DFT results

When a (11-20) slab of Sc2Au4ZnGa (R-3m, #166) (4.6 Å thick) is calculated with HSE06 (remark: doubtful: it includes the strain energy of another functional's geometry), the specific surface energy is 1.03 J/m².
When a (110) slab of CoNiCuAl3 (P4mm, #99) (6.1 Å thick) is calculated with MACE-MPA-0 (machine-learned potential), the specific surface energy is 1.51 J/m².